First-principles data

At the PBEsol level, Co5Pt4 (I4/mmm, tetragonal) shows a ΔHf of -0.07 eV atom⁻¹.

According to PBEsol, KFeO3 (R-3m) has a ΔHf of -1.34 eV atom⁻¹.